First-principles data

Compound	Symmetry	Functional	Result
ordered Ba₀.₅Sr₀.₅Mo₀.₅W₀.₅O₄	I4̄m2	DFT-PBEsol	isotropic shear modulus μ (Hill approximation) 19.24 GPa; Young's modulus (Voigt–Reuss–Hill average) 52.31 GPa; elastic modulus C11 113.5 GPa; elastic modulus C12 22.79 GPa; elastic modulus C13 37.46 GPa; elastic modulus C33 142.1 GPa
Hf₃S₃Se₂Te	R3	optB88-vdW	harmonic average of the effective mass of holes over crystal directions 0.284 m_0
Y₂La₂Ba₃O₉	R3	DFT-PBEsol	static relative permittivity 25.4
antiperovskite Sr3SnO	Pm-3m	HISS	cell volume per atom 27.0 A^3/atom